Computed values

- CsNa2ScP2O8 (P-3m1): PBEsol static ε$_{r}$ 14.6
- L12 Ni$_{3}$Ge: LDA average volume per atom 10.6 Å³ per atom